Simulation summary

We ran DFT-PBEsol on tetragonal IrBaK2O4 [I-4m2] ((001) in-plane biaxial strain of +2%) and found that its volume per atom is 17.7 Å³/atom.

When Ga5Al3PSb7 [Pmm2] is calculated with PET-OMAD-S (machine-learned potential), the volume per atom is 27.5 Å³/atom.